DFT results

CoCu (Pm-3m, #221), external pressure of 10 GPa by RPA@PBEsol (remark: doubtful: it includes the strain energy of another functional's geometry) -> enthalpy with the P-3m1 phase taken as zero 236.0 meV per atom